Computed values

According to MACE-MPA-0 (machine-learned potential), Ba₃Zr₂PbO₉ in P3̄m1, trigonal has a mean atomic volume of 15.7 A^3/atom.

According to DFT-LDA, the (110) face of HfIrCoIn in F4̄3m, cubic (slab thickness = 4.5 Å) (remark: doubtful: it includes the strain energy of another functional's geometry) has a specific surface energy of 1.81 J m-2.

At the HSE06+D3(BJ) level, a sheet of W4MoS7Se3 in Cm (2 layers) shows a calculated Eg^dir of 2.003 eV.

According to GGA-PBEsol, Ba₃Sr₃Mg₂ in Immm, orthorhombic has a bulk modulus K of 13 GPa.

At the r²SCAN level, the (010) surface of Sr5CaO6 in C2/m (16.1 Å film) shows a calculated energy gap of 2.21 eV.

According to DFT-LDA, Al substituting for Sn (next to 3 Si and 1 Sn) in Sn5Ge7Si4 in P3m1 (1 in 15) (remark: doubtful: it includes the strain energy of another functional's geometry) has an energy of substitution of -0.12 eV.

According to GAM, CuAl₆ in C2/m, monoclinic has a density of states within about 0.4 eV of the Fermi energy of 0.361 states/eV per atom.

According to HSE, W_Nb in Nb₂Cr₃Fe in R3̄m, rhombohedral (1 out of 8) has a density of states within about 0.4 eV of the Fermi energy of 0.409 states/eV per atom, a spin polarisation in the vicinity of the Fermi level of 14.93 %, a M_tot per cell of 17.18 Bohr magnetons and a maximum spin magnetic moment on a single atom of 3.090 Bohr magnetons.

At the r²SCAN level, the (110) face of KBaHgSb in F4̄3m, cubic (slab thickness = 8.7 Å) shows a specific surface energy of 0.40 J m-2.

At the rev-vdW-DF2 level, Ta_Sr in Sr₂Pd₃ in C2/c, monoclinic (1 out of 12) shows a density of states within about 0.4 eV of the Fermi energy of 0.435 states/eV per atom.

At the HISS+SOC level, the (100) face of MgHgTe₂ in Pmn2₁, orthorhombic (slab thickness = 11.5 Å) shows a calculated Eg^dir of 2.094 eV.

At the HSE level, S_O (site 2 of 6) in LaTiNbO₆ in C2, monoclinic (1 out of 24) (remark: doubtful: the cells may differ in a second way, such as a distortion that only some of them made, so their differences needn't come from the stated change) shows a calculated largest energy gap near the Fermi level of 3.665 eV and a calculated HOMO-LUMO energy gap ΔEHL of 3.665 eV.

According to GGA-PBEsol, TaCo₆Al₅ in Cmmm, orthorhombic (remark: without LO-TO splitting) has a maximum zone-center phonon frequency (no LO-TO splitting) of 391 cm⁻¹.

At the r²SCAN level, Ga_Ge (8-fold site) in Y₂Pt₄InGe₃ in C222, orthorhombic (1 out of 9) shows an energy of substitution of -0.38 eV.

According to r²SCAN, In₃Al₃B₂N₈ in Cmm2, orthorhombic has an a of 6.231 Å, a unit cell dimension b of 6.267 Å and a cell parameter along the c axis of 8.829 Å.

At the r²SCAN level, the (112̄0) face of Sr₂CuSi in R3m, rhombohedral (slab thickness = 6.2 Å) shows a nearest-neighbor distance averaged over all atoms of 2.700 Å, a film thickness measured between the outermost atomic centers of 4.365 Å and a separation of the closest pair of atoms of 2.298 Å.